r2SCAN ΔSCF on r2SCAN+rVV10 geometries predicts that a surface Cu atom (bonded to 8 Cu, and to O of the adsorbate; 0.1 Å above the adsorbate-free surface's top heavy atom; one of 4 alike) beside reacted O3 (split into O (on Cu) and O2 (on Cu)) on adsorbate-free Cu(100) (surface concentration Γ = 0.99 nm⁻²) (remark: other products may be lower) has a core-level Cu 2p3/2 binding energy (from the Fermi level, calibrated to one measured line) of 932.29 eV, a core-level Cu 2p3/2 binding-energy shift (relative to the substrate's own line) of -0.52 eV, an initial-state part of the Cu 2p3/2 shift (relative to the substrate's own line) of -0.44 eV and a final-state (screening) part of the Cu 2p3/2 shift (relative to the substrate's own line) of -0.08 eV.